DFT results

* LiHg₆Cd (space group P4/mmm): AM05 E_f -0.2 eV/atom
* GeC (germanium carbide) (space group P6₃/mmc), started as NiAs type: r²SCAN+D3(BJ) mean density of states in a window of roughly ±0.2 eV centred on EF 0.220 states/eV per atom, mean carrier speed at the Fermi energy 6.801 10⁵ m/s, energy per atom referenced to the P63/mmc structure 521.6 meV per atom
* PtBi₄ (space group P4/nbm), +5.4% shear strain between [110] and [001]: WC (remark: doubtful) density of states at the Fermi level 0.466 states/eV per atom
* ordered Sc₀.₄Ga₀.₄Al₀.₂N (space group R3m): PET-OMAD-S+D3(BJ) (machine-learned potential) (remark: without LO-TO splitting) highest optical phonon frequency at Γ 726 1/cm
* Ba2FeNbO6 (space group P4/mmm): DFT (PBEsol) mean atomic volume 13 A^3/atom
* Pt6ZnSn (space group P4/mmm), +2.4% uniaxial strain along [001], other dimensions held: PET-OMat-S (machine-learned potential) strain energy Es 6.371 meV per atom, uniaxial tensile stress (negative in compression) 5.222 GPa
* RuCo3 (space group R-3m), -3% biaxial strain in the (0001) plane, other dimensions held: DFT (PBEsol) magnetic moment per atom 1.0 μ_B/atom
* ordered W₀.₇₅Mo₀.₂₅S₀.₅Se₁.₅ (space group Pm): DFT (PBE) calculated band-gap energy 0.8 eV
* InScO3 (space group R3c), at 20 GPa: DFT-LDA calculated lowest direct bandgap 3.264 eV
* MoSn₂S₂Se₄ (space group P3̄m1): rSCAN (remark: doubtful: it includes the strain energy of another functional's geometry) E_f -0.4 eV/atom
* t-zirconia, +1.5% biaxial strain in the (110) plane: rigid-ion Morse (force field) (remark: doubtful) strain energy Es 11.20 meV per atom, mean in-plane normal stress in the tension-positive convention 10.57 GPa
* Ga₃P₂As (space group Cc), -3% biaxial strain in the (001) plane: DFT (PBE) (remark: doubtful) me* 0.08 m_0
* Fe5Pt3Ni2 (space group P4/mmm): PET-OMat-S (machine-learned potential) (remark: without LO-TO splitting) highest optical phonon frequency at Γ 268 1/cm
* ordered PbS₀.₂Te₀.₈ (space group I4/mmm), at 1 GPa: DFT (PBE) mean atomic volume 33 A^3/atom
* 4H-zinc sulfide: MACE-MPA-0 (machine-learned potential) energy per atom referenced to the P3m1 structure 1.30 meV per atom
* ordered Hf₀.₂₅Zr₀.₂₅Ti₀.₅N (space group Pmmm), -0.8% biaxial strain in the (010) plane: DFT (PBE) mean density of states in a window of roughly ±0.2 eV centred on EF 0.416 states/eV per atom, strain energy Es 2.767 meV per atom, mean in-plane normal stress in the tension-positive convention -5.045 GPa
* Cs2YAsSe (space group P-6m2), +2.4% uniaxial strain along [11-20]: DFT (PBEsol) (remark: doubtful) c 10.99 angstrom
* ordered In₀.₆Ga₀.₄P₀.₈As₀.₂ (space group Imm2): DFT (PBEsol) me* 0.05 m_0
* PbZrO₃ (lead zirconate) (space group P4mm), +1.2% biaxial strain in the (100) plane: DFT (PBE) strain energy Es 2.610 meV per atom, mean in-plane normal stress in the tension-positive convention 2.211 GPa
* ordered Hg₀.₅Zn₀.₅Ga₂S₄ (space group C2), at 6 GPa: DFT (PBE) calculated lowest direct bandgap 1.883 eV
* ZrTa₄W₃C₈ (space group R3m), -2.4% biaxial strain in the (0001) plane: TPSS (remark: doubtful) strain energy Es 21.25 meV per atom
* BiMnS₃ (space group C2/m), +1.5% biaxial strain in the (010) plane: rev-vdW-DF2 cell length a 6.507 angstrom, b 10.79 angstrom, c 6.676 angstrom, theoretical density 5.427 g/cm³, mean NN distance 2.406 angstrom, smallest first-neighbour distance of bismuth 2.706 angstrom
* PtPF (space group P3m1), at 2 GPa: rev-vdW-DF2 calculated lowest direct bandgap 1.470 eV
* ordered W₀.₅Mo₀.₅S₁.₅Se₀.₅ (space group P3m1), +2% biaxial strain in the (0001) plane: DFT-LDA directionally averaged hole effective mass (harmonic mean) 0.624 m_0